Relaxed structures from a DFT study of these cases:
- the sublimation Fe2(C9H20N3)2(hmds)2(s) → Fe2(C9H20N3)2(hmds)2(g) (C9H20N3 has SMILES CCN(CC)C(=[N-])N(CC)CC); molecular crystal
- the sublimation 1/2 Fe2(C9H20N3)2(hmds)2(s) → FeC15H38N4Si2(g) (C9H20N3 has SMILES CCN(CC)C(=[N-])N(CC)CC); molecular crystal
- solid Fe2(C9H20N3)2(hmds)2 (C9H20N3 has SMILES CCN(CC)C(=[N-])N(CC)CC); molecular crystal
- gaseous Fe2(C9H20N3)2(hmds)2 (C9H20N3 has SMILES CCN(CC)C(=[N-])N(CC)CC)
- gaseous FeC15H38N4Si2, the monomer of Fe2(C9H20N3)2(hmds)2 (C9H20N3 has SMILES CCN(CC)C(=[N-])N(CC)CC)

They can include metastable forms, forms that only their symmetry keeps from distorting, and reference structures, such as a clean host or a free molecule. Many lattices were held, and may come from another functional.

The crystal (FeC15H38N4Si2), relaxed in rev-vdW-DF2 with the lattice free:
{"group": "P-1", "cell": {"a": 8.748, "b": 12.358, "c": 20.985, "alpha": 86.41, "beta": 79.92, "gamma": 75.25}, "sites": [["C", "2i", 0.0046, 0.2268, 0.8984], ["C", "2i", 0.008, 0.2211, 0.1837], ["C", "2i", 0.0215, 0.5462, 0.5872], ["C", "2i", 0.0243, 0.502, 0.73], ["C", "2i", 0.032, 0.7486, 0.4307], ["C", "2i", 0.0986, 0.9408, 0.7125], ["C", "2i", 0.1067, 0.6236, 0.9779], ["C", "2i", 0.1216, 0.1961, 0.5957], ["C", "2i", 0.1483, 0.2655, 0.8617], ["C", "2i", 0.1884, 0.8345, 0.5391], ["C", "2i", 0.1895, 0.0379, 0.0328], ["C", "2i", 0.1926, 0.9274, 0.8463], ["C", "2i", 0.2061, 0.2897, 0.3167], ["C", "2i", 0.2079, 0.6651, 0.0186], ["C", "2i", 0.2104, 0.8501, 0.3614], ["C", "2i", 0.2221, 0.6323, 0.1364], ["C", "2i", 0.2383, 0.023, 0.4089], ["C", "2i", 0.2509, 0.4401, 0.1013], ["C", "2i", 0.2585, 0.7874, 0.4718], ["C", "2i", 0.3547, 0.3723, 0.0441], ["C", "2i", 0.3799, 0.0406, 0.4367], ["C", "2i", 0.3813, 0.9643, 0.2989], ["C", "2i", 0.3882, 0.4238, 0.4483], ["C", "2i", 0.4095, 0.0846, 0.1205], ["C", "2i", 0.417, 0.6516, 0.6823], ["C", "2i", 0.4255, 0.4542, 0.8446], ["C", "2i", 0.4353, 0.8466, 0.0838], ["C", "2i", 0.4479, 0.4791, 0.162], ["C", "2i", 0.4548, 0.1182, 0.7149], ["C", "2i", 0.4573, 0.4148, 0.6429], ["Fe", "2i", 0.1795, 0.8322, 0.2202], ["Fe", "2i", 0.2251, 0.6546, 0.2799], ["H", "2i", 0.002, 0.7331, 0.4832], ["H", "2i", 0.0062, 0.9402, 0.6829], ["H", "2i", 0.0171, 0.3238, 0.0158], ["H", "2i", 0.0223, 0.8378, 0.1287], ["H", "2i", 0.0316, 0.1881, 0.9451], ["H", "2i", 0.0401, 0.4936, 0.2199], ["H", "2i", 0.0431, 0.2389, 0.1318], ["H", "2i", 0.0466, 0.4255, 0.4528], ["H", "2i", 0.0822, 0.8044, 0.5608], ["H", "2i", 0.0883, 0.666, 0.4084], ["H", "2i", 0.0898, 0.4141, 0.7206], ["H", "2i", 0.0912, 0.4594, 0.5773], ["H", "2i", 0.0999, 0.1913, 0.6488], ["H", "2i", 0.1007, 0.2347, 0.2094], ["H", "2i", 0.1018, 0.5367, 0.9906], ["H", "2i", 0.1047, 0.7167, 0.7989], ["H", "2i", 0.1054, 0.1207, 0.0417], ["H", "2i", 0.1083, 0.5979, 0.5859], ["H", "2i", 0.1127, 0.244, 0.3172], ["H", "2i", 0.1139, 0.5519, 0.7263], ["H", "2i", 0.1206, 0.9806, 0.0211], ["H", "2i", 0.1247, 0.3021, 0.8141], ["H", "2i", 0.1323, 0.4828, 0.0897], ["H", "2i", 0.135, 0.0199, 0.7016], ["H", "2i", 0.1485, 0.0003, 0.4471], ["H", "2i", 0.1534, 0.9266, 0.5388], ["H", "2i", 0.1579, 0.6271, 0.9262], ["H", "2i", 0.1601, 0.9133, 0.8989], ["H", "2i", 0.173, 0.1106, 0.5772], ["H", "2i", 0.1773, 0.3288, 0.8892], ["H", "2i", 0.1788, 0.1024, 0.3865], ["H", "2i", 0.2037, 0.8713, 0.6968], ["H", "2i", 0.2108, 0.2457, 0.5804], ["H", "2i", 0.2254, 0.7472, 0.9986], ["H", "2i", 0.2262, 0.0079, 0.8398], ["H", "2i", 0.2299, 0.3824, 0.1428], ["H", "2i", 0.2542, 0.1942, 0.8539], ["H", "2i", 0.2772, 0.2529, 0.3548], ["H", "2i", 0.2782, 0.8066, 0.5714], ["H", "2i", 0.2786, 0.0459, 0.9896], ["H", "2i", 0.2871, 0.2753, 0.2697], ["H", "2i", 0.2939, 0.312, 0.0298], ["H", "2i", 0.2952, 0.6948, 0.4758], ["H", "2i", 0.2986, 0.4888, 0.4779], ["H", "2i", 0.3004, 0.8611, 0.8286], ["H", "2i", 0.3045, 0.6695, 0.6621], ["H", "2i", 0.3156, 0.969, 0.2581], ["H", "2i", 0.3268, 0.4984, 0.819], ["H", "2i", 0.3274, 0.6077, 0.0158], ["H", "2i", 0.3338, 0.1697, 0.1303], ["H", "2i", 0.3381, 0.1096, 0.4713], ["H", "2i", 0.3412, 0.3482, 0.4522], ["H", "2i", 0.3576, 0.4406, 0.615], ["H", "2i", 0.3681, 0.8146, 0.4523], ["H", "2i", 0.375, 0.4435, 0.8958], ["H", "2i", 0.3763, 0.7837, 0.0717], ["H", "2i", 0.3795, 0.4262, 0.0018], ["H", "2i", 0.3821, 0.0901, 0.758], ["H", "2i", 0.387, 0.634, 0.7345], ["H", "2i", 0.3894, 0.1247, 0.6739], ["H", "2i", 0.3953, 0.4708, 0.2135], ["H", "2i", 0.3956, 0.0491, 0.3043], ["H", "2i", 0.4057, 0.3987, 0.6934], ["H", "2i", 0.4384, 0.965, 0.4621], ["H", "2i", 0.4606, 0.7284, 0.6771], ["H", "2i", 0.4651, 0.6649, 0.3764], ["H", "2i", 0.4668, 0.2021, 0.7242], ["H", "2i", 0.4699, 0.0564, 0.1627], ["H", "2i", 0.4701, 0.3233, 0.0564], ["H", "2i", 0.4713, 0.063, 0.3986], ["H", "2i", 0.4755, 0.142, 0.9587], ["H", "2i", 0.4758, 0.3708, 0.8235], ["H", "2i", 0.4948, 0.6064, 0.8557], ["H", "2i", 0.4967, 0.9104, 0.9214], ["H", "2i", 0.498, 0.4031, 0.4704], ["H", "2i", 0.4995, 0.1885, 0.8762], ["N", "2i", 0.138, 0.6799, 0.0873], ["N", "2i", 0.1479, 0.9714, 0.1733], ["N", "2i", 0.1491, 0.8171, 0.4237], ["N", "2i", 0.1994, 0.8019, 0.309], ["N", "2i", 0.2094, 0.6837, 0.1905], ["N", "2i", 0.2598, 0.516, 0.3271], ["N", "2i", 0.2832, 0.9372, 0.3592], ["N", "2i", 0.3205, 0.5253, 0.1233], ["Si", "2i", 0.0239, 0.9249, 0.8017], ["Si", "2i", 0.1129, 0.4438, 0.3312], ["Si", "2i", 0.2882, 0.9847, 0.106], ["Si", "2i", 0.4328, 0.4713, 0.3609]]}

A free molecule (30 C, 2 Fe, 76 H, 8 N and 4 Si atoms), relaxed in rev-vdW-DF2:
120
pbc="F F F"
H 1.115 3.208 5.47
H 2.744 2.692 5.975
H 1.379 1.561 6.084
H -1.369 0.623 4.563
H -1.214 -1.133 4.276
H -1.435 -0.024 2.901
H 3.059 3.558 0.274
H 2.19 3.693 -1.281
H 2.222 2.139 -0.414
H 0.791 5.897 3.874
H 1.62 5.749 2.311
H 2.169 4.782 3.698
H -0.283 -3.909 -5.088
H -0.033 -5.546 -4.432
H 1.314 -4.391 -4.473
H 2.068 -1.186 -4.051
H 3.323 -1.142 -2.781
H 1.781 -0.287 -2.536
H -2.743 -3.962 -4.27
H -3.213 -2.91 -5.629
H -4.09 -2.815 -4.087
H -3.688 -2.963 -0.837
H -4.351 -1.442 -0.176
H -2.644 -1.863 0.105
H 2.569 2.69 3.458
H 2.91 1.084 4.12
H 1.019 -0.169 4.751
H 0.966 -0.771 3.085
H 0 3.3 -0.124
H 0.838 4.724 0.517
H -0.611 4.546 2.368
H -0.03 3.519 3.686
H -1.242 -4.107 -2.749
H 0.324 -4.679 -2.156
H 2.171 -3.332 -2.734
H 1.842 -2.448 -1.234
H -1.128 -2.022 -4.52
H -2.482 -0.886 -4.435
H -2.86 -0.106 -1.69
H -3.933 -1.179 -2.604
H 2.317 -5.167 0.069
H 1.663 -6.108 1.435
H 3.179 -5.201 1.625
H -1.256 -3.118 1.451
H -0.975 -4.872 1.334
H -0.605 -3.811 -0.05
H 0.567 -4.787 3.896
H 0.344 -3.027 4.019
H 1.976 -3.725 4.13
H 3.664 -1.668 3.879
H 5.291 -1.859 3.176
H 4.21 -3.263 3.314
H 4.566 -3.817 0.247
H 5.691 -2.438 0.24
H 4.337 -2.488 -0.912
H 3.618 0.314 0.012
H 4.945 0.267 1.198
H 3.294 0.696 1.716
H 0.656 1.664 -3.161
H -0.18 1.937 -4.709
H -0.617 0.543 -3.689
H -1.587 5.196 -2.443
H -0.698 4.748 -3.918
H 0.054 4.521 -2.324
H -3.916 3.399 -3.531
H -3.625 1.686 -3.908
H -2.911 2.96 -4.93
H -3.82 2.653 2.199
H -2.049 2.582 2.005
H -3.033 1.133 1.709
H -5.153 2.255 -1.79
H -5.711 2.407 -0.106
H -4.917 0.911 -0.649
H -4.191 4.938 0.428
H -2.46 5.101 0.036
H -3.663 4.977 -1.268
C 0.701 1.753 2.038
C -0.689 -1.747 -2.047
N 0.986 1.336 3.332
N 0.823 3.12 1.823
N 0.229 -2.633 -2.598
N -1.954 -1.784 -2.618
N 1.878 -2.18 1.235
N -1.925 2.158 -1.201
N 0.345 0.918 1.092
N -0.385 -0.937 -1.063
C 1.819 2.364 5.474
C -0.955 -0.137 3.882
C 2.168 3.228 -0.283
C 1.28 5.184 3.192
C 0.231 -4.485 -4.305
C 2.238 -1.19 -2.963
C -3.094 -2.954 -4.535
C -3.46 -1.906 -0.629
C 2.14 1.88 4.062
C 0.558 -0.002 3.766
C 0.89 3.627 0.444
C 0.297 4.082 2.803
C -0.159 -4.018 -2.904
C 1.661 -2.447 -2.324
C -2.121 -1.871 -4.076
C -3.082 -1.166 -1.906
C 2.179 -5.172 1.163
C -0.574 -3.884 1.048
C 1.005 -3.813 3.62
C 4.24 -2.184 3.093
C 4.632 -2.726 0.123
C 3.875 0.041 1.048
C -0.322 1.603 -3.666
C -0.898 4.454 -2.874
C -3.158 2.684 -3.891
C -3.004 2.228 1.588
C -4.905 2.008 -0.747
C -3.399 4.608 -0.264
Si 1.17 -3.679 1.74
Si 3.561 -1.792 1.371
Si -1.601 2.699 -2.815
Si -3.236 2.723 -0.218
Fe 0.716 -0.858 0.496
Fe -0.769 0.833 -0.456

A free molecule (30 C, 2 Fe, 76 H, 8 N and 4 Si atoms), relaxed in rev-vdW-DF2:
120
pbc="F F F"
H 1.3 -3.338 5.343
H 0.72 -4.988 5.004
H -0.445 -3.67 5.246
H -0.977 -0.466 4.623
H -2.527 -0.385 3.738
H -1.039 0.237 2.983
H 4.04 -1.898 -0.765
H 2.29 -2.125 -0.525
H 3.446 -3.259 0.228
H 4.345 -2.656 4.95
H 4.759 -2.842 3.233
H 3.417 -3.78 3.926
H -2.168 2.593 -5.473
H -3.916 2.248 -5.482
H -2.749 0.931 -5.723
H 0.197 -0.203 -4.74
H -0.088 -1.857 -4.129
H 0.595 -0.617 -3.05
H -2.549 4.525 -3.796
H -1.149 5.396 -4.472
H -1.565 5.58 -2.755
H -2.665 3.928 -0.111
H -1.424 4.14 1.156
H -1.846 2.506 0.591
H 1.544 -3.896 2.883
H -0.173 -4.323 2.809
H -1.651 -2.7 3.669
H -1.672 -2.015 2.035
H 3.176 -0.254 0.92
H 4.35 -1.373 1.635
H 3.499 -0.696 3.727
H 2.123 -1.637 4.323
H -3.098 2.564 -3.115
H -3.764 0.948 -3.398
H -2.238 -0.634 -4.25
H -1.85 -1.005 -2.562
H -0.569 2.97 -4.09
H 0.438 4.071 -3.138
H 0.347 3.274 -0.393
H -0.461 4.707 -1.053
H -5.043 0.807 0.075
H -3.568 0.928 -0.918
H -3.441 0.825 0.851
H -4.809 -3.134 1.554
H -5.757 -1.629 1.624
H -4.149 -1.704 2.38
H -6.129 -1.483 -1.368
H -5.285 -3.037 -1.541
H -4.751 -1.63 -2.49
H -2.67 -4.732 1.38
H -2.526 -5.938 0.074
H -3.955 -4.885 0.16
H -3.457 -3.953 -2.79
H -2.108 -5.114 -2.8
H -1.83 -3.423 -3.274
H 0.475 -3.368 -1.295
H 0.103 -5.042 -0.814
H 0.257 -3.767 0.423
H 5.642 1.877 0.083
H 5.727 1.674 -1.683
H 5.018 0.394 -0.674
H 2.739 4.667 -1.465
H 4.286 4.265 -2.254
H 4.24 4.614 -0.513
H 2.597 0.449 -2.51
H 3.331 1.778 -3.44
H 1.671 1.935 -2.811
H 1.609 2.457 4.179
H 1.641 0.904 3.306
H 0.369 2.094 2.953
H 2.624 5.211 1.153
H 2.138 5.068 2.859
H 0.962 4.733 1.568
H 4.369 3.155 3.549
H 4.683 1.695 2.574
H 5 3.308 1.894
C 1.04 -1.569 2.043
C -1.04 1.569 -2.043
N 0.234 -2.271 2.93
N 2.405 -1.711 2.256
N -1.685 1.027 -3.147
N -0.954 2.956 -2.038
N -2.362 -2.025 -0.353
N 2.362 2.025 0.353
N 0.549 -0.829 1.08
N -0.549 0.829 -1.08
C 0.534 -3.92 4.81
C -1.444 -0.554 3.63
C 3.272 -2.204 -0.037
C 3.921 -2.803 3.944
C -2.932 1.864 -5.169
C -0.122 -0.789 -3.864
C -1.522 4.859 -3.586
C -1.705 3.547 0.272
C 0.56 -3.655 3.306
C -1.193 -1.931 3.027
C 3.342 -1.311 1.195
C 2.962 -1.661 3.616
C -2.927 1.626 -3.66
C -1.534 -0.407 -3.435
C -0.596 3.689 -3.262
C -0.615 3.65 -0.787
C -4.001 0.455 -0.023
C -4.738 -2.036 1.51
C -5.138 -1.945 -1.506
C -2.864 -4.914 0.31
C -2.384 -4.07 -2.575
C -0.112 -3.982 -0.592
C 5.103 1.486 -0.793
C 3.692 4.128 -1.335
C 2.675 1.546 -2.583
C 1.438 1.98 3.198
C 2.019 4.62 1.858
C 4.31 2.732 2.532
Si -3.971 -1.43 -0.109
Si -1.962 -3.656 -0.778
Si 3.403 2.287 -1.007
Si 2.53 2.799 1.894
Fe -0.921 -0.79 -0.138
Fe 0.921 0.79 0.138

A free molecule (15 C, 1 Fe, 38 H, 4 N and 2 Si atoms, net moment 4 μB), relaxed in rev-vdW-DF2:
60
pbc="F F F"
H 4.63 1.489 -3.194
H 3.993 1.745 -4.84
H 4.098 0.102 -4.171
H 3.764 -1.708 -1.511
H 2.445 -2.902 -1.676
H 2.352 -1.64 -0.421
H 3.526 4.025 -2.332
H 4.8 4.198 -1.096
H 3.168 4.832 -0.788
H -0.106 4.21 -1.17
H -0.871 3.996 0.43
H -0.843 2.645 -0.731
H 2.262 2.354 -3.108
H 1.727 1.029 -4.151
H 2.314 -1.137 -3.457
H 0.868 -1.125 -2.419
H 3.897 1.844 -1.123
H 3.628 2.642 0.432
H 0.895 2.376 1.107
H 1.629 3.913 0.591
H -1.824 -4.482 2.204
H -3.175 -5.109 1.224
H -3.498 -4.012 2.584
H -1.356 -2.407 -1.552
H -1.873 -4.094 -1.372
H -0.475 -3.499 -0.447
H -4.728 -3.273 -0.695
H -4.29 -1.552 -0.856
H -5.073 -2.135 0.631
H -4.745 -0.021 2.397
H -4.501 -0.14 4.159
H -4.714 -1.614 3.19
H -2.03 -2.722 4.363
H -1.873 -1.232 5.325
H -0.548 -1.746 4.248
H -0.602 1.081 2.896
H -1.918 1.516 4.002
H -2.14 1.714 2.248
N 0.608 0.41 -0.449
Fe -0.652 -0.457 0.448
C 1.518 1.046 -1.086
N 2.207 0.49 -2.175
N 1.908 2.356 -0.75
N -1.984 -1.36 1.389
C 3.877 1.151 -3.92
C 2.673 -1.848 -1.451
C 3.727 4.004 -1.25
C -0.268 3.499 -0.346
C 2.462 1.307 -3.368
C 1.957 -0.931 -2.437
C 3.343 2.659 -0.64
C 1.064 3.038 0.236
C -2.798 -4.222 1.759
C -1.476 -3.225 -0.819
C -4.341 -2.396 -0.149
C -4.26 -0.61 3.191
C -1.644 -1.691 4.349
C -1.699 1.062 3.021
Si -2.643 -2.749 0.591
Si -2.393 -0.695 2.935

A free molecule (15 C, 1 Fe, 38 H, 4 N and 2 Si atoms, net moment 4 μB), relaxed in rev-vdW-DF2:
60
pbc="F F F"
H 2.56 3.222 -2.289
H 2.658 4.851 -1.577
H 1.284 3.785 -1.178
H 2.845 -0.886 0.376
H 4.515 -0.259 0.469
H 3.969 -1.154 -0.978
H 3.28 1.417 4.508
H 2.7 0.422 3.145
H 1.538 1.104 4.312
H -0.721 4.264 1.404
H -2.046 3.185 1.927
H -1.068 2.762 0.501
H 4.227 3.296 -0.365
H 2.941 3.887 0.701
H 4.046 1.316 -1.409
H 2.392 0.675 -1.569
H 2.156 3.443 3.516
H 3.327 2.73 2.393
H -0.416 1.411 2.545
H -0.026 2.927 3.394
H -4.16 -0.493 1.886
H -3.411 0.529 0.636
H -2.404 -0.246 1.888
H -2.942 -4.362 0.656
H -3.926 -3.513 1.873
H -2.149 -3.386 1.912
H -5.546 -2.115 -0.337
H -4.607 -2.945 -1.596
H -4.737 -1.17 -1.613
H 0.935 -1.304 -2.613
H 0.98 -2.865 -3.456
H 1.258 -2.801 -1.699
H -1.003 -4.89 -1.221
H -1.192 -4.998 -2.99
H -2.606 -4.668 -1.964
H -3.184 -2.106 -3.68
H -1.765 -2.495 -4.682
H -1.905 -0.893 -3.913
N 0.716 0.755 0.353
Fe -0.442 -0.467 -0.218
C 1.548 1.634 0.764
N 2.792 1.865 0.147
N 1.308 2.463 1.877
N -1.655 -1.747 -0.817
C 2.367 3.808 -1.377
C 3.662 -0.434 -0.204
C 2.474 1.302 3.767
C -1.03 3.212 1.503
C 3.141 3.259 -0.177
C 3.208 0.872 -0.848
C 2.367 2.555 2.896
C -0.061 2.45 2.402
C -3.279 -0.39 1.23
C -3.024 -3.434 1.244
C -4.636 -2.048 -0.956
C 0.663 -2.371 -2.521
C -1.53 -4.461 -2.088
C -2.095 -1.969 -3.771
Si -3.099 -1.916 0.129
Si -1.191 -2.613 -2.246
